DFT-r2SCAN predicts that the (0001) Fe8Al surface [#148] has a WF of 4.09 eV.
DFT-r2SCAN predicts that the (120) Co4Ni surface [#87] has a WF of 4.45 eV.
DFT-r2SCAN predicts that the (114) tetragonal Heusler Rh2FeSb surface has a WF of 4.33 eV.
DFT-PBEsol gives the (103) CrTh2N4 surface [#139] (NM calculation) a WF of 4.15 eV.
r²SCAN+rVV10 gives the (107) InSn3Sb surface [#74] a WF of 4.70 eV.
DFT-r2SCAN gives the (11-1) Cr5S8 surface [#12] a WF of 5.65 eV.
DFT-r2SCAN gives the (0001) CaC2 surface [#166] a WF of 3.01 eV.
DFT-r2SCAN predicts that the (100) surface of Rh2As [Fm-3m] has a WF of 4.80 eV.